Simulation summary

Q: What does BEEF-vdW give for Li2LaRuO6 (space group Fm-3m)?
A: The formation energy from the elements is -1.54 eV atom⁻¹.

Q: What does PET-OMat-S (machine-learned potential) give for tetragonal Zr₈In₄Al₃Ga (space group I4/mmm)?
A: The formation energy from the elements is -0.40 eV atom⁻¹.

Task: estimate the LDA result for AgCuInTe3 (space group Cm).
Answer: formation energy from the elements 0.00 eV atom⁻¹

Q: What does PBEsol give for Sr2RhAl (space group R3m)?
A: The formation energy from the elements is -0.40 eV atom⁻¹.